DFT results

crystal; space group; system; theory; remark; result
ReMo3S8; Pmm2, #25; -; DFT-r2SCAN; -; density of states within about 0.4 eV of the Fermi energy 0.256 states/eV per atom
PtPI; -; 2D form, biaxial in-plane strain ε = +4%; PET-MAD-S 1.6 (machine-learned potential); -; "E_strained − E_unstrained 30.78 meV per atom; average in-plane stress σ2D (+ tensile, − compressive) 2.992 N/m"
VTaO5; P2_1/m, #11; [100], [010] shear strain component = +1.2%; PBE+D3(BJ); -; shortest O–neighbor distance in the first coordination shell 1.583 angstrom
germanium; P4_32_12, #96; -; DFT-HSE06; doubtful: the step to a band edge, which was taken from another method's bands, may not hold here; theoretical minimum vertical band gap 0.762 eV
Sn2Fe5VGe2; Cm, #8; -; DFT-PBE; -; formation energy from the elements 0.0 eV/atom
magnesium silicon nitride; P3m1, #156; +0.5% equibiaxial strain in (0001); SevenNet-l3i5 (machine-learned potential); -; cell volume per atom 11 Å³ per atom
Fe2BaS3; Cmcm, #63; [100], [001] shear strain component = +1.5%; CHGNet 0.3.0 (machine-learned potential); -; "E_strained − E_unstrained 0.158 meV per atom; tangential stress 0.165 GPa"
Bi6GaIn5; P-4m2, #115; -0.75% equibiaxial strain in (100); PET-OMAD-S (machine-learned potential); -; cell volume per atom 28 Å³ per atom